Simulation summary

Compound & Space group & Case & Method & Remark & Result \\
\hline
α-cristobalite SiO2(101) with 4.9 single silanols per nm² & - & etch step (*O)3TiF + HF(g) → (*O)2TiF2···*OH (HF adding across the Ti-O back bond; Ti in place of the reacting Si atom), 1.63 nm² cell & HSE06-D3(BJ)//r2SCAN+rVV10 & r2SCAN+rVV10 missed its lab check on barriers & activation barrier relative to the adsorbed reactants 0.35 eV; relative TS energy (separated reactants = 0) 0.00 eV; ΔE‡_rev 0.43 eV; ΔE‡_overall (maximum of E_j − E_i with state j after state i) 0.35 eV \\
beta-silicon nitride & - & Ge dopant on a Si site (GeSi) & DFT-HSE06 & - & most positive thermodynamically stable charge state 0.00 e; lowest stable defect charge state -2 e \\
F_i defect in amorphous In-Ga oxide, cation ratio In:Ga = 1:2 & - & site occupied as fluoride at defect charge -1, F bound 1.92 Å from Ga and 2.14 Å from In, electron chemical potential at the CBM, ½F₂ reference state & HSE06 (relaxed in HSE06) & a learned potential made the glass; not checked against measurements; one site in one model & ΔE_f (charge -1) -3.43 eV \\
surface reaction SiH₂I₂_ads → SiHI₂_ads + H_ads on single-crystal Mo(111) & - & - & rev-vdW-DF2 & this method missed its lab check; the path may rise further; it probably has a faster way to split; only an estimate, as no saddle converged & activation energy from the adsorbed reactant 0.51 eV; TS energy vs. gas-phase reactant -0.76 eV \\
gas-phase reaction Zr(MeCp)(NH2)3 → Zr(MeCp)(NH2)2 + NH2 & - & - & CCSD(T)//PBE0-D3(BJ) & not checked against measurements & BDE at 298 K 394.9 kJ mol⁻¹ \\
C2H6 adsorbed on Cu(111) & - & - & detailed balance with unit sticking on r2SCAN+rVV10//rev-vdW-DF2 & the same calculation in rev-vdW-DF2 missed its lab check on binding energies & log10 k_des (s⁻¹) at 200 °C 11.0; log10 k_des (s⁻¹) at 300 °C 11.3; log10 k_des (s⁻¹) at 400 °C 11.6 \\
gas-phase reaction CH3C(O)OH + Si(OCH3)(OSiH3)3 → Si(OH)(OSiH3)3 + CH3OC(CH3)O & - & second reactant: a molecular model of a methoxy group; surface modeled: silica & ωB97X-D3(BJ) & - & length of the newly formed H–O bond in the first product 0.96 Å; first-product Mayer bond order for the newly created H–O bond 0.93; length of the newly formed C–O bond in the second product 1.43 Å; C–O Mayer bond order in the second product (new bond) 0.89; Hirshfeld charge q(C) at the reaction site of product 2 -0.03 e \\
bulk solid phase of AlF₃ & R-3c & etch reaction AlF3(s) + N2H4(g) → AlF3(N2H4)(g) & rev-vdW-DF2//r2SCAN+rVV10 & only r2SCAN+rVV10 has a lab check's verdict & total reaction energy per atom removed 1.11 eV \\
a-InGaZnO (In:Ga:Zn = 4:2:3) & - & O atom (bonded to 3 In and 1 Ga; 3.33 Å from the defect) at an O vacancy (charge 0; the missing O was bonded to 2 In and 2 Zn; nearest metals In at 1.7 Å, In at 2.2 Å, Zn at 2.2 Å, Zn at 2.6 Å and In at 3.4 Å) & HSE06 on r2SCAN geometries & such values missed their lab check; a learned potential made the glass & oxygen-17 quadrupolar coupling C_Q 2.38 MHz \\
combined attack of HF and H₃O⁺ on a Sc(OH)F(H₂O)-OSc(OH)₂(H₂O) cluster representing Sc₂O₃ with Sc–O bond rupture in aqueous medium & - & explicit solvation by 3 extra waters, 1 molar etchant in preassociated form, bond from metal to entering group formed first & PBE0-D3(BJ)/SMD//B3LYP-D4 & this method missed its lab check; the metal has fewer neighbors than in many solids, so may react far more easily than its film; the metal may hold too few waters; ωB97M-V's barriers on metals are below measured ones; forms with a further bridge, which can be much lower, were left out & ΔG‡(25 °C, largest rise from reactants or any earlier minimum) 42.3 kJ mol⁻¹; log₁₀(k_TST/s⁻¹) per bond (25 °C, [preassociated etchant] = 1 M) 5.4 \\
the reaction CH2CH(CH2)O* → CH2CHCH2* + O* on Rh(211) & - & - & harmonic transition-state theory on r2SCAN+rVV10//rev-vdW-DF2 & the same calculation in rev-vdW-DF2 missed its lab check on barriers; the slab's lower magnetic state isn't used & log10(k_f/s⁻¹) at 200 °C 10.3; log10(k_f/s⁻¹) at 300 °C 10.8; log10(k_f/s⁻¹) at 400 °C 11.1; log10 of the reverse rate coefficient in s⁻¹ per surface site at 300 °C, for unit coverages of the reacting species -3.2 \\
non-crystalline InGaZnO₄ & - & In atom (bonded to 6 O; 3.43 Å from the defect) at interstitial H (charge +1; as a hydroxyl; nearest metals Ga at 2.3 Å, Zn at 2.6 Å, In at 2.8 Å, In at 2.9 Å and In at 3.0 Å) & HSE06 on r2SCAN geometries & such values missed their lab check, which had only other elements; a learned potential made the glass; includes a lasting rearrangement of the glass & QCC C_Q for In-115 141 MHz \\
amorphous In-Ga oxide (In:Ga = 3:1) & - & In atom (bonded to 6 O at 2.14 to 2.29 Å), defect-free, quenched sample 3 & DFT-r2SCAN & such values missed their lab check, which had only other elements; a learned potential made the glass & QCC C_Q for In-115 -172 MHz; quadrupolar asymmetry 0.72 \\
zinc oxide (ZnO) & - & oxygen monovacancy (V_O), neutral defects, 1 × 10²⁰ cm⁻³, directionally averaged & PBEsol (partly with r2SCAN force constants) + T-matrix and Boltzmann transport & the same calculation in r2SCAN missed its lab check; a lower structure may have been missed; this charge state may not be the stable one & decrease in the lattice contribution to the thermal conductivity at 300 K 30 %; excess thermal resistivity at 300 K 9.3 m K/kW \\
an isolated pair of neutral Ca and Zr atoms & - & lowest electronic state found, head-on collision, by centre-of-mass energy & scalar-relativistic PBE0 & not checked against measurements & minimum internuclear distance at a collision energy of 1 eV 2.128 Å; minimum internuclear distance at a collision energy of 3 eV 1.907 Å; minimum internuclear distance at a collision energy of 10 eV 1.626 Å; minimum internuclear distance at a collision energy of 30 eV 1.360 Å; minimum internuclear distance at a collision energy of 100 eV 1.064 Å; minimum internuclear distance at a collision energy of 300 eV 0.814 Å \\
thermal ALD of NiAl on Al/Ni-terminated NiAl(110) from Ni(PF3)4, then Al(CH3)3, then H2 & - & doses: 10 Pa for 2 s then 100 Pa for 10 s then 100 Pa for 10 s, with 5 s purges & a mean-field microkinetic model on RPBE//rev-vdW-DF2 (worse than guessing on published processes) & this model missed its lab check; no growth of NiAl; that may be false, as this functional puts deposition too far uphill & net per-cycle Al growth at 100 °C 0.00 atoms/nm²; net per-cycle Ni growth at 100 °C 0.00 atoms/nm² \\
m-hafnium oxide & - & H interstitial defect (Hᵢ), total magnetic moment 1 μB for q = 0 and 0 μB for q = -1 & HSE06 + one-dimensional multiphonon theory & one charge is never the lowest (negative U); depends on where the coupling is taken; such values missed their lab check badly, and real capture can be far faster & electron capture cross-section σ_n at 300 K via direct multiphonon emission, defect charge q = 0 before capture 3.5e-17 cm²; electron capture cross-section σ_n at 150 K via direct multiphonon emission, defect charge q = 0 before capture 1.3e-17 cm²; electron capture cross-section σ_n at 450 K via direct multiphonon emission, defect charge q = 0 before capture 8.1e-17 cm²; direct multiphonon rate coefficient for electron capture at T = 300 K into the defect with initial charge q = 0 3.3e-10 cm³/s; activation energy of the electron capture cross-section near 300 K, charge state 0 0.05 eV \\
2H-WS₂:V (P63/mmc, 12.5% W-site substitution, [V] = 2.3×10²¹ cm⁻³) & - & layered bulk crystal, periodic neutral dopants, pristine r2SCAN+rVV10 cell, no SOC & TASK on r2SCAN+rVV10 geometries & not checked against measurements & energy of the conduction valley at 0.25 of the way from K to H relative to the band edge (undoped host) 0.022 eV; change on doping in the energy of the conduction valley at 0.25 of the way from K to H relative to the band edge -0.092 eV \\
octafluorocyclobutane adsorbed on bare α-Al2O3(0001) & - & 0.73 intact molecules per nm² & r2SCAN+rVV10 & - & q_ads (Bader, net) -0.04 e; adsorption-induced change in vacuum level, ΔE_vac -0.41 eV \\
titanium nitride (TiN) & #225 & stretched along [100] with all other stress components relaxed to a constant 4 GPa hydrostatic pressure, stress and strain in excess of their hydrostatic values & DFT-r2SCAN & past the first instability in r2SCAN & transverse strain ε_⊥ orthogonal to [010] and the load under an applied tensile strain of 10% -1.4 %; transverse strain ε_⊥ orthogonal to [010] and the load under an applied tensile strain of 12.5% -1.8 %; transverse strain ε_⊥ orthogonal to [010] and the load under an applied tensile strain of 15% -2.1 %; transverse strain ε_⊥ orthogonal to [010] and the load under an applied tensile strain of 17.5% -2.4 %; transverse strain ε_⊥ orthogonal to [010] and the load under an applied tensile strain of 20% -2.7 % \\
Si2ON2 & Cmc21 & Au on Si's site & r2SCAN with HSE06 band edges & spin-orbit coupling matters here, and is left out; less sure for a partly filled d or f shell; a charge may not be stable; the carriers may be the host's own; the host's gap may be too narrow & ε(2+/1+) − E_v 0.01 eV; E_c − ε(2+/1+) 6.61 eV \\
SiCl4 adsorbed on bare InP(110) & - & coverage 0.68 per nm², reacted: split into SiCl3 (on P) and Cl (on In), 1 Si-Cl bond opened & HSE06-D3//r2SCAN+rVV10 & the same calculation in r2SCAN+rVV10 missed its lab check; other products may be lower & energy change on reactive adsorption of the gas-phase molecule (negative if exothermic) -1.80 eV \\
aluminum nitride (AlN) & - & pair made of a Ti dopant on an Al site and a C dopant on a N site (TiAl–CN), lowest-energy configuration for each charge state & DFT-HSE06 & not checked against measurements & lowest principal value of the elastic dipole tensor for q = -1, E_F = E_VBM (positive = expansive) 2.8 eV; middle principal elastic dipole moment at charge -1, Fermi level at VBM (sign convention: positive expands the crystal) 15.8 eV; most positive principal value of the elastic dipole tensor for charge state -1, Fermi level pinned at the VBM (positive for an expansive defect) 18.1 eV \\
bare CoSi2(111), ending in a Si-Co-Si trilayer & - & C atom (bonded to H, 2 C and Mg; one of 3 alike) of intact adsorbed MgCp2, coverage 0.91 per nm² & PBEsol ΔSCF on r2SCAN+rVV10 geometries & not checked against measurements; partly dissociated, with a bond stretched by over 18% & core-level C 1s binding-energy shift (relative to C bonded to H, 2 C and Mg in gaseous MgCp2, after adding the adsorbate-free surface's work function) -0.25 eV \\